{"formula": "In2Te3", "sg": "#59", "xc": "r²SCAN+rVV10", "net spin moment [μB per atom]": 0.0}